Calculated properties

A surface O atom (bonded to H and Si, and to Al of the adsorbate; donating an H bond to O; 0.1 Å below the adsorbate-free surface's top heavy atom) beside the adsorbed product of the step O-AlMe2* + N2H4 → O-AlMe(NHNH2)* + CH4 (earlier: AlMe3 monomer binds at O-H and loses Me as CH4) on OH-terminated α-cristobalite SiO2(101) bearing 4.9 single Si–OH groups per square nanometer (coverage 0.61 per nm²) was studied in PBEsol ΔSCF on r2SCAN+rVV10 geometries (remark: its lab check passed, but had no case like this; the product may have lower forms), where its binding energy E_b of the oxygen 1s level with respect to the vacuum level of the surface without adsorbates (calibrated to one measured line) equals 539.31 eV and its O 1s core-level shift with respect to the substrate line equals 1.37 eV.
Within PBEsol ΔSCF on r2SCAN+rVV10 geometries, a surface O atom (bonded to 2 H and Hf; donating an H bond to O; 0.3 Å above the adsorbate-free surface's top heavy atom; one of 2 alike) beside intact adsorbed hexafluoroacetylacetone (enol) on HfO2(-111) (monoclinic, hydroxylated, 2.3 terminal OH + 2.3 bridging OH + 2.3 H2O per nm²) (coverage 0.76 per nm²) (remark: its lab check passed, but had no case like this; at best metastable, as a reacted form is lower; a bond of the surface opens) is found to have a binding energy E_b of the oxygen 1s level with respect to the vacuum level of the surface without adsorbates (calibrated to one measured line) of 538.06 eV and an O 1s core-level shift with respect to the substrate line of 3.18 eV.